{"formula": "CaAl2O(BO3)2(01-18) surface", "sg": "R-3c", "case": "outermost layer O, subsurface Al, O and O", "xc": "r2SCAN meta-GGA", "outward displacement of the outermost O atoms relative to the slab centre [Å]": 0.11}
{"formula": "CrB-type YGe", "case": "dilute Sb impurity", "xc": "r2SCAN meta-GGA", "remark": "it replaces Ge; with a chemical potential of -0.73 eV for the replaced atom", "enthalpy of solution from the pure element [eV]": -0.62}
{"formula": "Si2BAs", "sg": "I-42d", "case": "neutral As vacancy, As-rich", "xc": "r2SCAN meta-GGA", "energy of formation with atoms fixed at their unrelaxed positions [eV]": 3.74}
{"formula": "Pr6RuBr10(0 0 1) surface", "sg": "P-1", "case": "outermost layer Br, subsurface Br, Br and Pr", "xc": "r²SCAN+rVV10", "remark": "4f levels left out", "azimuthally averaged tensile surface stress [N/m]": 0.1}